DFT results

HSE06 run on polar orthorhombic hafnium dioxide [Pca2_1], Al substituting for Hf neighboring Si substituting for Hf (Al_Hf–Si_Hf) finished: metastable (2-/-) charge transition level above the VBM = 5.40 eV, metastable (2-/-) charge transition level below the CBM = 0.69 eV, metastable (3-/2-) charge transition level above the VBM = 4.97 eV, metastable (3-/2-) charge transition level below the CBM = 1.12 eV
HSE06 run on α-aluminium oxide, N substituting for O neighboring a H interstitial (N_O–H_i) (remark: N_O–H_i(+4) may not be converged; the host may rearrange around N_O–H_i(+4)) finished: metastable (3+/4+) charge transition level above the VBM = 0.63 eV, metastable (3+/4+) charge transition level below the CBM = 7.48 eV
HSE06 run on zinc-blende GaAs [F-43m], S on As's site next to a vacancy of As (remark: the host may rearrange around S_As–v_As(0); S_As–v_As can rearrange into a lower defect) finished: metastable (0/+) charge transition level above the VBM = 0.35 eV, metastable donor ionization energy (0/+) = 1.00 eV
HSE06 run on monoclinic zirconium oxide [P2_1/c], Sr substituting for Zr neighboring a H interstitial (Sr_Zr–H_i) (remark: the host may rearrange around Sr_Zr–H_i(+1)) finished: metastable (0/+) charge transition level above the VBM = 1.28 eV, metastable donor ionization energy (0/+) = 3.92 eV
HSE06 run on h-boron nitride, C substituting for N neighboring a H interstitial (C_N–H_i) (remark: C_N–H_i(-2) is lower with its parts further apart) finished: metastable (2-/-) charge transition level above the VBM = 4.20 eV, metastable (2-/-) charge transition level below the CBM = 1.35 eV
r2SCAN run on ZnTe [F-43m], N on Te's site next to a vacancy of Te (remark: N_Te–v_Te can rearrange into a lower defect) finished: metastable (0/+) charge transition level above the VBM = 1.48 eV
r2SCAN run on rutile GeO2 [P42/mnm], N on O's site next to interstitial H (remark: N_O–H_i(+4) may not be converged) finished: metastable (4+/5+) charge transition level above the VBM = -0.86 eV, metastable (3+/4+) charge transition level above the VBM = -0.65 eV
HSE06 run on ordered Hf0.5Zr0.5O2 [Pc], Sc substituting for Hf neighboring W substituting for Hf (Sc_Hf–W_Hf), alloy in an ordered configuration (remark: some electrons of Sc_Hf–W_Hf(-4) may be the host's own) finished: metastable (4-/3-) charge transition level above the VBM = 5.10 eV, metastable (4-/3-) charge transition level below the CBM = 0.48 eV
HSE06 run on fluorite calcium fluoride, Na substituting for Ca neighboring a H interstitial (Na_Ca–H_i) finished: metastable acceptor ionization energy (-/0) = 7.42 eV, metastable (-/0) charge transition level below the CBM = 2.03 eV, metastable (2-/-) charge transition level above the VBM = 6.08 eV, metastable (2-/-) charge transition level below the CBM = 3.37 eV
HSE06 run on zircon-type ZrSiO4, F substituting for O neighboring N substituting for O (F_O–N_O) (remark: the host may rearrange around F_O–N_O(-2)) finished: metastable (2-/-) charge transition level above the VBM = 5.57 eV, metastable (2-/-) charge transition level below the CBM = 0.89 eV
HSE06 run on carbon [Fd-3m], substitutional P atom neighboring a native C interstitial (P_C–C_i) (remark: P_C–C_i(+1) is lower with its parts further apart; P_C–C_i(0) is lower with its parts further apart) finished: metastable (0/+) charge transition level above the VBM = 2.19 eV, metastable donor ionization energy (0/+) = 3.12 eV
HSE06 run on Si2N2O [Cmc21], O on N's site (remark: some electrons of O_N(-3) may be the host's own) finished: metastable (3-/2-) charge transition level above the VBM = 6.01 eV, metastable (3-/2-) charge transition level below the CBM = 0.60 eV